First-principles data

rhombohedral AuCrO₂ [R3̄m, No. 166] was studied in DFT (r2SCAN), where its density equals 9.72 g/cm³, its energy above competing phases equals 49 meV/atom and its cohesive energy equals 4.74 eV/atom. Within DFT (r2SCAN), monoclinic WFe₃B₄ [Pm, No. 6] is found to have a density of 9.21 g/cm³, an energy above competing phases of 37 meV/atom, a cohesive energy of 6.11 eV/atom and a states at Fermi level of 0.43 per eV per atom.